First-principles data

| compound | symmetry | theory | field gradient Vzz (Cs) [×10²¹ V/m²] | field gradient's asymmetry (Cs) | quadrupole coupling size (Cs) [MHz] | highest NQR line (Cs) [MHz] | field gradient Vzz (Zn) [×10²¹ V/m²] | field gradient's asymmetry (Zn) |
|---|---|---|---|---|---|---|---|---|
| CsZnO | Immm | r2SCAN+rVV10 | -9.97 | 0.11 | 0.827 | 0.177 | 18.0 | 0.35 |